Simulation summary

compound	system	theory	thickness excluding van der Waals radii [Å]	average outward displacement of the defect's nearest neighbors [Å]	largest atomic shift in the host crystal [Å]
ZrHf<sub>2</sub>S<sub>3</sub>Se<sub>3</sub>	neutral S vacancy (next to 2 Hf and 1 Zr) in a sheet, 27 atoms/cell	PBE	3.420	0.349	0.359